Calculations on Bi3 Ga4 Sb1 (space group R3m) with PET-MAD-S 1.6 (machine-learned potential) yield a bulk modulus of 44 GPa.
With SG4, we obtain for Mo3 V1 (space group Fm-3m) a bulk modulus of 263 GPa.
Experimentally, GaSb (F-43m) has a bulk modulus of 56 GPa (polycrystal, 298 K). Calculations on GaSb (space group Fm-3m) with HSE yield a bulk modulus of 63 GPa.
With PET-OMAD-S (machine-learned potential), we obtain for As4 Be1 Cd1 Pb2 (space group I-4) a bulk modulus of 51 GPa.
With GGA-PBEsol, we obtain for Nb1 W1 Zr10 (space group P-1) a bulk modulus of 101 GPa.
Calculations on In2 O1 Sn1 (space group P6_3/mmc) with GGA-PBEsol yield a bulk modulus of 61 GPa.
Experiment gives Pb1 S1 (galena, Fm-3m) a bulk modulus of 59.3 GPa (single crystal, 298 K, from single-crystal elastic constants). Calculations on Pb1 S1 (space group I4/mmm) with DFT-LDA yield a bulk modulus of 66 GPa.
Calculations on Cd4 Se2 Sn1 Te3 (space group R3m) with PET-OMAD-S (machine-learned potential) yield a bulk modulus of 55 GPa.
Calculations on Cd3 Se4 Sn1 (space group I4/mmm) with PET-OMat-S (machine-learned potential) yield a bulk modulus of 55 GPa.
With SevenNet-0 (machine-learned potential), we obtain for Ga1 Li1 Y1 (space group C2/m) (remark: doubtful: it relaxed to a cell whose proportions differ from the given one's by over 8%) a bulk modulus of 51 GPa.
With r²SCAN, we obtain for F3 O3 Rb3 Te1 (space group R3) (in the unit cell of Cs3TeO3F3) a bulk modulus of 15 GPa.
With GGA-PBEsol, we obtain for Cl6 Mg1 Sn1 (space group R-3) a bulk modulus of 27 GPa.
With GGA-PBEsol, we obtain for ordered Cd0.25Hg0.75S0.25Te0.75 (space group Amm2) a bulk modulus of 45 GPa.
Calculations on Hg2Cd2S2TeSe (space group P1) with PET-OMAD-S (machine-learned potential) yield a bulk modulus of 51 GPa.
Calculations on 2H-InAgO2 (space group P63/mmc) with r²SCAN yield a bulk modulus of 127 GPa.
Calculations on ordered Ga0.25Al0.75Sb0.25As0.75 (space group P3m1) with r²SCAN yield a bulk modulus of 68 GPa.